At the ωB97M-V//PBE0-D3(BJ) level, the gas-phase reaction [AlMe2(NEt2)]2 → 2 AlMe2(NEt2) (remark: not checked against measurements) shows a reaction enthalpy for dissociation at 298 K of 236.1 kJ/mol, a reaction Gibbs free energy at 298 K and 1 bar of 159 kJ/mol, a reaction Gibbs free energy at 500 K and 1 bar of 113 kJ/mol and a reaction Gibbs free energy at 700 K and 1 bar of 70 kJ/mol.
According to PBE0-D3(BJ), the gas-phase reaction [ZnCl(SMe)]2 → 2 ZnCl(SMe) (remark: not checked against measurements) has a reaction enthalpy for dissociation at 298 K of 135.6 kJ/mol and a reaction entropy change at 298 K, 1 bar of 179 J/(mol K).
According to ωB97M-V//PBE0-D3(BJ), the gas-phase reaction [InMe2F]2 → 2 InMe2F has a reaction enthalpy for dissociation at 298 K of 193.3 kJ/mol, a reaction Gibbs free energy at 298 K and 1 bar of 141 kJ/mol, a reaction Gibbs free energy at 500 K and 1 bar of 104 kJ/mol and a reaction Gibbs free energy at 700 K and 1 bar of 67 kJ/mol.
According to ωB97M(2)//PBE0-D3(BJ), the gas-phase reaction [Ga(iBu)3]2 → 2 Ga(iBu)3 (remark: the dimer is a loose pair) has a reaction enthalpy for dissociation at 298 K of 27.5 kJ/mol.
At the ωB97M-V//PBE0-D3(BJ) level, the gas-phase reaction [Pb(OMe)2]2 → 2 Pb(OMe)2 (remark: not checked against measurements) shows a reaction enthalpy for dissociation at 298 K of 178.5 kJ/mol, a reaction Gibbs free energy at 298 K and 1 bar of 120 kJ/mol, a reaction Gibbs free energy at 500 K and 1 bar of 79 kJ/mol and a reaction Gibbs free energy at 700 K and 1 bar of 38 kJ/mol.
According to ωB97M-V//PBE0-D3(BJ), the gas-phase reaction [Mo(OH)4]2 → 2 Mo(OH)4 (remark: not checked against measurements; a ground state's spin is unsure) has a reaction enthalpy for dissociation at 298 K of 185.8 kJ/mol, a reaction Gibbs free energy at 298 K and 1 bar of 120 kJ/mol, a reaction Gibbs free energy at 500 K and 1 bar of 75 kJ/mol and a reaction Gibbs free energy at 700 K and 1 bar of 32 kJ/mol.
At the r2SCAN-D4//PBE0-D3(BJ) level, the gas-phase reaction [Zr(SiH3)4]2 → 2 Zr(SiH3)4 (remark: not checked against measurements; a species has a lower, rearranged form) shows a reaction enthalpy for dissociation at 298 K of 434.3 kJ/mol.
At the ωB97M-V//PBE0-D3(BJ) level, the gas-phase reaction [AlMe2(OH)]2 → 2 AlMe2(OH) (remark: not checked against measurements) shows a reaction enthalpy for dissociation at 298 K of 228.9 kJ/mol, a reaction Gibbs free energy at 298 K and 1 bar of 166 kJ/mol, a reaction Gibbs free energy at 500 K and 1 bar of 123 kJ/mol and a reaction Gibbs free energy at 700 K and 1 bar of 81 kJ/mol.
According to r2SCAN-D4//PBE0-D3(BJ), the gas-phase reaction [BBr3]2 → 2 BBr3 (remark: not checked against measurements; the dimer is a loose pair) has a reaction enthalpy for dissociation at 298 K of 7.6 kJ/mol.
At the r2SCAN-D4//PBE0-D3(BJ) level, the gas-phase reaction [Sr(OMe)2]2 → 2 Sr(OMe)2 (remark: not checked against measurements) shows a reaction enthalpy for dissociation at 298 K of 226.9 kJ/mol.
At the CCSD(T)//PBE0-D3(BJ) level, the gas-phase reaction [MoCl4]2 → 2 MoCl4 (remark: not checked against measurements; a ground state's spin is unsure) shows a reaction enthalpy for dissociation at 298 K of 54.7 kJ/mol.
At the r2SCAN-D4//PBE0-D3(BJ) level, the gas-phase reaction [LiMe]2 → 2 LiMe shows a reaction enthalpy for dissociation at 298 K of 185.4 kJ/mol.
According to CCSD(T)//PBE0-D3(BJ), the gas-phase reaction [Ta(NH2)5]2 → 2 Ta(NH2)5 (remark: not checked against measurements) has a reaction enthalpy for dissociation at 298 K of 148.6 kJ/mol.
According to ωB97M(2)//PBE0-D3(BJ), the gas-phase reaction [Ga(SMe)3]2 → 2 Ga(SMe)3 (remark: not checked against measurements) has a reaction enthalpy for dissociation at 298 K of 121.5 kJ/mol.
At the optB88-vdW//PBE0-D3(BJ) level, the gas-phase reaction Ti2Cl8 → 2 TiCl4 (remark: not checked against measurements) shows a reaction enthalpy for dissociation at 298 K of 10.0 kJ/mol.
At the optB88-vdW//PBE0-D3(BJ) level, the gas-phase reaction Ti2I8 → 2 TiI4 (remark: not checked against measurements) shows a reaction enthalpy for dissociation at 298 K of 17.3 kJ/mol.
According to RPBE//PBE0-D3(BJ), the gas-phase reaction Nb3F15 → 3 NbF5 (remark: not checked against measurements) has a reaction enthalpy for dissociation at 298 K of 46.0 kJ/mol.
According to ωB97M-V//PBE0-D3(BJ), the gas-phase reaction [Zn(SiH3)2]2 → 2 Zn(SiH3)2 (remark: not checked against measurements) has a reaction enthalpy for dissociation at 298 K of 27.6 kJ/mol, a reaction Gibbs free energy at 298 K and 1 bar of -10 kJ/mol, a reaction Gibbs free energy at 500 K and 1 bar of -39 kJ/mol and a reaction Gibbs free energy at 700 K and 1 bar of -67 kJ/mol.
At the r2SCAN-D4//PBE0-D3(BJ) level, the gas-phase reaction [W(OH)5]2 → 2 W(OH)5 (remark: not checked against measurements; a ground state's spin is unsure) shows a reaction enthalpy for dissociation at 298 K of 102.6 kJ/mol.
According to r2SCAN-D4//PBE0-D3(BJ), the gas-phase reaction [MgPh2]2 → 2 MgPh2 (remark: not checked against measurements) has a reaction enthalpy for dissociation at 298 K of 154.8 kJ/mol.
According to ωB97M-V//PBE0-D3(BJ), the gas-phase reaction [Lu(NEtMe)3]2 → 2 Lu(NEtMe)3 (remark: not checked against measurements) has a reaction enthalpy for dissociation at 298 K of 264.8 kJ/mol, a reaction Gibbs free energy at 298 K and 1 bar of 202 kJ/mol, a reaction Gibbs free energy at 500 K and 1 bar of 158 kJ/mol and a reaction Gibbs free energy at 700 K and 1 bar of 115 kJ/mol.
According to CCSD(T)//PBE0-D3(BJ), the gas-phase reaction [IrCl(PF3)2]2 → 2 IrCl(PF3)2 (remark: not checked against measurements) has a reaction enthalpy for dissociation at 298 K of 211.0 kJ/mol.
According to CCSD(T)//PBE0-D3(BJ), the gas-phase reaction [LaMe3]2 → 2 LaMe3 (remark: not checked against measurements) has a reaction enthalpy for dissociation at 298 K of 230.5 kJ/mol.
According to PBE0-D3(BJ), the gas-phase reaction [ZnMeBr]2 → 2 ZnMeBr (remark: not checked against measurements) has a reaction enthalpy for dissociation at 298 K of 62.5 kJ/mol and a reaction entropy change at 298 K, 1 bar of 113 J/(mol K).